1. CpH on Mo(321): detailed balance with unit sticking on optB88-vdW//rev-vdW-DF2 (remark: the same calculation in rev-vdW-DF2 missed its lab check on binding energies) log10 of the rate constant for desorption in s⁻¹ at 200 °C -8.5, log10 of the rate constant for desorption in s⁻¹ at 300 °C -4.0, log10 of the rate constant for desorption in s⁻¹ at 400 °C -0.8
2. low quartz (silica), boron substituting for silicon next to fluorine substituting for oxygen, charge 0, atom: F with 1 Si at 1.59 Å, part of the defect: r²SCAN ΔSCF (remark: such values missed their lab check, which had only other elements) F 1s BE shift referenced to the fluorine-on-oxygen defect with charge +1 -3.63 eV, initial-state contribution to the F 1s core-level shift relative to substitutional F on the O site in charge state +1 -3.83 eV, final-state contribution to the F 1s core-level shift relative to F on the O site in charge state +1 0.20 eV
3. aluminum (No. 225), vacancy-mediated jump of one Zr solute atom into an adjacent vacant Al site, hop length 2.83 Å, hop vector (0, 0.5, 0.5) in units of the lattice vectors a, b, c: PBEsol (remark: not checked against measurements) migration energy Em 0.97 eV
4. hafnium silicate model compound Si(OH)₃-OHf(OH)₃ undergoing neutral Si–O hydrolysis in aqueous medium, microsolvated by 3 additional waters, in pure water, associative channel: LC-ωPBE-D3(BJ)/SMD//B3LYP-D4 (remark: this method missed its lab check; the change with temperature is unreliable; the metal has fewer neighbors than in many solids, so may react far more easily than its film; the metal may hold too few waters; forms with a further bridge, which can be much lower, were left out) base-10 logarithm of the per-bond Eyring rate (s⁻¹) in neat water at 80 °C 2.0, base-10 logarithm of the per-bond Eyring rate (s⁻¹) in neat water at 160 °C 3.8
5. BaRh₂P₂ (No. 139), at the r2SCAN equilibrium geometry: PBEsol + Boltzmann transport with a constant mean free path (remark: the same calculation in r2SCAN missed its lab check; a component's sign depends on the scattering that is assumed) ordinary RH at 295 K (H ∥ a, low-field limit, negative if electron-like) -1.21 ×10⁻¹⁰ m³/C, RH (ordinary, B → 0, B ∥ c, T = 295 K, negative if electron-like) -0.745 ×10⁻¹⁰ m³/C, direction-averaged initial slope dρ_H/dB of the ordinary Hall resistivity at 295 K (negative if electron-like) -1.06 ×10⁻¹⁰ m³/C
6. Ru₂Si (No. 62), ruthenium atoms randomly occupying silicon lattice sites, concentration 19% on the silicon sublattice, 6.2 per 100 sites overall, frozen ions, orientationally averaged: r²SCAN + Kubo-Greenwood on PBEsol geometries (remark: not checked against measurements) residual (zero-temperature) resistivity 143 μΩ cm, residual resistivity per unit defect concentration 23 μΩ cm per % of sites
7. GaEt3 adsorbed on fluorinated monoclinic HfO2(001), with 7.6 bridging F per nm², molecular adsorbate, areal density 0.95 nm⁻²: r²SCAN+rVV10 (remark: one of several forms of this termination; the surface is metastable, as it has a lower form) shortest bond from adsorbate C to surface Hf 2.73 Å, shortest bond from adsorbate H to surface Hf 2.33 Å, shortest bond from adsorbate Ga to surface O 2.05 Å, largest Δd(Ga-C) on adsorption 0.096 Å, largest Δd(C-H) on adsorption 0.015 Å
8. free pair of neutral krypton atoms, collision: head-on, energy: CM frame, electronic state: lowest found: scalar-relativistic r²SCAN (remark: this method missed its lab check on noble gases' repulsion below 80 eV) apsis of the collision at 1 eV 2.677 Å, apsis of the collision at 3 eV 2.341 Å, apsis of the collision at 10 eV 1.946 Å, apsis of the collision at 30 eV 1.564 Å, apsis of the collision at 100 eV 1.171 Å, apsis of the collision at 300 eV 0.875 Å